Simulation summary

Crystal & Space group & System & Functional & Result \\
\hline
purple plague (AuAl2) & Fm-3m & +1.6% biaxial strain in the (110) plane, other dimensions held & WC & density of electronic states g(E) within roughly 0.2 eV on either side of the Fermi level 0.310 states/eV per atom; average v$_{F}$ 10.76 10⁵ m/s \\
beta-cobalt aluminide & - & - & DFT (PBEsol) & atomic volume 11 Å^3/atom \\
MoTi & Cmmm, #65 & - & DFT (PBEsol) & density of electronic states g(E) within roughly 0.2 eV on either side of the Fermi level 1.137 states/eV per atom; average v$_{F}$ 4.659 10⁵ m/s; free-carrier plasma energy averaged over all directions 7.200 eV; directionally averaged resistivity–mean free path product 5.320 10⁻¹⁶ Ω m² \\
zinc-blende BeSe & F-43m & - & PBEsol on HSE06 bands+SOC & spherically averaged electron mobility μ$_{n}$ (300 K) 556.0 cm2/V·s; hole mobility μ$_{h}$ at 300 K (averaged over directions) 281.3 cm2/V·s \\